Calculated properties

Within PBEsol ΔSCF on r2SCAN geometries, Ag on the Zn site next to Al on the Zn site in zinc monoxide (charge 0, atom: Ag with 4 O at 2.24 to 2.37 Å, part of the defect) (remark: such values missed their lab check, which had only other elements) is found to have a core-level Ag 3d binding-energy shift (relative to Ag on Zn's site at charge -1) of 0.51 eV.

gaseous Ir(hfac)(NH2)2(CO)2 (hfac: hexafluoroacetylacetonate) was studied in ωB97X-D3(BJ), where its dipole moment equals 1.37 D.

the reaction CO2* → CO* + O* on Ru/Si-terminated CsCl-type RuSi(110) precovered with 6.2 CO per nm² (cell cross-section 0.97 nm^2) was studied in harmonic transition-state theory on optB88-vdW//rev-vdW-DF2 (remark: the same calculation in rev-vdW-DF2 missed its lab check on clean surfaces' barriers; any barrier to entering the layer is left out), where its log10 of the reaction probability per collision from the gas (300 °C, if the layer doesn't block it) equals -3.4.

Bi on the Zn site in zinc monoselenide was studied in DD-RSH-CAM (remark: a lower state may be missing), where its emission width at 300 K (hole capture at charge 0) equals 0.40 eV.

the reactant complex of the gas-phase ligand exchange TiH3Cl + SiH4 → TiH4 + SiH3Cl (singlet) was studied in ωB97X-D3(BJ), where its H-Si Mayer bond order (additional bond between the two reactants) equals 0.30 and its total Hirshfeld charge on the first reactant's atoms equals -0.15 e.

the reaction TaI₅* → TaI₄* + I* on Al-terminated Al₃Ta(110) precovered with 5.7 I per nm² (cell cross-section 1.4 nm^2) was studied in harmonic transition-state theory on optB88-vdW//rev-vdW-DF2 (remark: the same calculation in rev-vdW-DF2 missed its lab check on clean surfaces' barriers; the layer rearranges into a higher form than its reference, and a lower one may exist; no saddle was found on the path; may be too fast, as any rise to the separated fragments isn't counted), where its log10 of the forward rate constant in s⁻¹ (200 °C) equals 7.3, its log10 of the forward rate constant in s⁻¹ (300 °C) equals 8.5 and its log10 of the forward rate constant in s⁻¹ (400 °C) equals 9.3.

Within HSE06, Sb migration by the interstitial mechanism in cubic BAs (space group F-43m) (path: the lowest for long-range travel, charge +1) (remark: not checked against measurements) is found to have a lowest principal value of the saddle's elastic dipole less the ground state's orientation average (positive if it expands the crystal) of -14.5 eV, a middle principal value of the saddle's elastic dipole less the ground state's orientation average (positive if it expands the crystal) of -10.3 eV and a highest principal value of the saddle's elastic dipole less the ground state's orientation average (positive if it expands the crystal) of 17.0 eV.

Within ωB97M-V/C-PCM//B3LYP-D4, the aqueous-phase reaction GaCl₂(H₂O)-NHGa(OH)₂(H₂O) + H₂O₂ breaking the Ga-N bond but not the O-O bond of H₂O₂ (cluster model of GaN) (explicit solvation by 3 further H2O, 1 mol dm⁻³ etchant, mechanism in which the metal first coordinates the new ligand) (remark: this method missed its lab check; the metal has fewer neighbors than in many solids, so may react far more easily than its film; the metal may hold too few waters; ωB97M-V's barriers on metals are below measured ones; forms with a further bridge, which can be much lower, were left out) is found to have a Gibbs energy barrier at 25 °C (largest rise from the reactants or any minimum reached first) of 67.5 kJ/mol and a log10 of the Eyring rate per bond in s⁻¹ (25 °C, 1 mol/L of etchant) of 1.0.

Within r2SCAN+rVV10, the etch step (*O)3Si(SH) + HF(g) + H2O(g) → (*O)3SiF + H2O(g) + H2S(g) (HF replacing SH, with H2O as the proton's relay) on (101) surface of α-cristobalite SiO₂ with a single-silanol density of 4.9 nm⁻² (supercell cross-section 1.63 nm²) (remark: this method missed its lab check on barriers) is found to have an activation barrier (from the adsorbed state) of 1.22 eV.

the transition state of the gas-phase protolysis MoCp2Cl2 + N2H4 → Mo(NH2NH)Cp2Cl + HCl (step 2 of 2 on the singlet surface) was studied in ωB97X-D3(BJ), where its H-Cl distance (bond that the reaction forms) equals 1.30 Å and its H-Cl Mayer bond order (bond that the reaction forms) equals 0.91.

Within r2SCAN on r2SCAN+rVV10 geometries, a Mo atom (in Cl2MoO; bonded to O and 2 Cl, and to 3 Si and 2 Co of the surface) of reacted MoOCl4 (split into Cl2MoO (on Co and Si), Cl (on Si) and Cl (on Co and Si)) on clean Si-Co-Si trilayer-terminated CoSi₂(111) (adsorbed at an areal density of 0.91/nm²) (remark: other products may be lower) is found to have a Bader charge of Mo (ground state) of 1.14 e, a Bader charge of Mo (with the core hole, counting its charge) of 0.66 e and an adsorbate's gain of Bader electrons with the core hole (which overstates the charge transfer) of 1.36.

the aqueous cleavage of the Sc-O bond of ScCl2(H2O)-OSc(OH)2(H2O) (a cluster model of Sc2O3) by H3PO4 (3 further explicit waters, etchant at 1 mol/L, a path on which the metal first binds the new group) was studied in ωB97M-V/SMD//B3LYP-D4 (remark: this method missed its lab check; in ωB97M-V/SMD it lies below a neighboring minimum, so is no barrier from that side; includes the metal's uptake of water; the metal may hold too few waters; forms with a further bridge, which can be much lower, were left out), where its Gibbs energy of the second transition state relative to the separated reactants (H transfer, 25 °C) equals -132.7 kJ/mol.